formula, symmetry, system, functional, remark, result, lab value
LiLu2TaO6, No. 14, -, HSE06, -, computed band gap 5.85 eV, -
La5Nb2O12, No. 12, -, MACE-MPA-0 (machine-learned potential), -, lowest optical phonon at the zone centre (negative if imaginary) 60.62 cm⁻¹, -
In3AlN2Sb2, Pmm2, -, r²SCAN, -, density 5.980 g/cm³; mean distance to the nearest neighbour 2.342 Å; lattice constant a 3.622 Å; lattice constant b 4.199 Å; lattice constant c 11.74 Å; mean distance from the N site to its 4 nearest neighbours 2.196 Å, -
Ag2ZnGeS4, I-42m, -, r2SCAN+D3(BJ)-ATM, -, energy of formation -0.51 eV/atom, "Ag2ZnGeS4 (phase not stated): formation enthalpy -449.2 kJ/mol, or -0.582 eV/atom (298.15 K, from equilibrium with GeS, GeS2 and ZnS, extrapolated from about 500 K, EMF of galvanic cells)"
Nb3Pd2, No. 139, (001) plane strained biaxially by +1.5%, r²SCAN, -, lowest optical phonon at the zone centre (negative if imaginary) 75.75 cm⁻¹, -
Li5HF4, No. 166, -, PBEsol, -, hole mass (harmonic mean over directions) 1.479 m_e; shear modulus (Hill average) 49.53 GPa; Young's modulus (Hill average) 117.8 GPa; elastic constant C11 135.8 GPa; elastic constant C12 30.93 GPa, -
YCuSe2, No. 10, -, r²SCAN, -, mean distance from the Se site to its 2 nearest neighbours 2.458 Å, -
LiLa2NbO6, P21/c, -, r2SCAN+D3(BJ), -, energy of formation -3.36 eV/atom, -
HfPd2Sn, No. 225, fixed LiPd2Sn cell, BEEF-vdW, -, computed band gap 0.00 eV, -
HfSiS4, I41/amd, -, BEEF-vdW, -, hole mass (harmonic mean over directions) 1.053 m_e; shear modulus (Hill average) 43.55 GPa; Young's modulus (Hill average) 111.5 GPa; elastic constant C11 138.9 GPa; elastic constant C12 29.34 GPa, -
CuZnIn2, No. 194, -, PET-OMAD-S (machine-learned potential), without LO-TO splitting, top optical phonon 201 cm-1, -
CuNiSn4, No. 166, -, HSE06, -, volume 21.1 Å³/atom, -
KCrO2, Cmcm, -, HSE06, -, computed band gap 4.80 eV, -
ordered Cd0.25Hg0.75S0.25Se0.25Te0.5, No. 8, -, PET-MAD-S 1.6 (machine-learned potential), without LO-TO splitting, top optical phonon 239 cm-1, -
Cs2KNaOI2, No. 71, -, N12, -, computed band gap 1.63 eV, -
Zn3GaO4, I-42m, -, LDA, -, density of states within about 0.2 eV of the Fermi level 0.102 states/eV per atom, -